[GW (G0W0@r2SCAN)] O5PTa (#62): computed lowest direct bandgap = 5.42 eV, quasiparticle weight at the valence band maximum = 0.76, quasiparticle weight at the conduction band minimum = 0.81, computed Eg (with SOC) = 5.36 eV, computed minimum vertical band gap in the presence of SOC = 5.36 eV
[hybrid DFT (HSE06)] Cl8Co2PbRb (#148): computed lowest direct bandgap = 0.17 eV
[r2SCAN+rVV10] BaBi2Na2Rb2 (#166): computed lowest direct bandgap = 0.71 eV, computed Eg (with SOC) = 0.12 eV
[hybrid DFT (HSE06)] C7H14N4O3 (#2): computed lowest direct bandgap = 4.36 eV, computed Eg (with SOC) = 4.34 eV